Calculated properties

At the r2SCAN+rVV10 level, GaLa2Se in No. 63 shows a states at the Fermi level per eV per atom of its element (La 5d) of 0.79, a states at the Fermi level per eV per atom of its element (La 4f) of 0.086, a states at the Fermi level per eV per atom of its element (Ga 4s) of 0.020, a states at the Fermi level per eV per atom of its element (Ga 4p) of 0.31 and a states at the Fermi level per eV per atom of its element (Se 4p) of 0.036. According to r2SCAN+U, K3NaNi2Cl9 in P-3m1 has a nearest neighbours (Ni–Cl) of 2.31 Å, a nearest neighbours (Na–Cl) of 2.65 Å and a nearest neighbours (K–Cl) of 3.43 Å. According to r2SCAN+rVV10, InSrNaBr4 in No. 74 has an energy above hull of 90 meV/atom, a cohesive energy of 3.34 eV/atom and a density of 3.74 g/cm³. According to r2SCAN shifted to the HSE06 gap, Cd2OS in Cmc21 has a refractive index at long wavelengths of 2.42, an electronic permittivity of 5.88, a refractive index at 589 nm of 2.54, a birefringence at long wavelengths of 0.061, a birefringence at 589 nm of 0.200 and an onset of direct absorption at 1 per μm of 1.28 eV.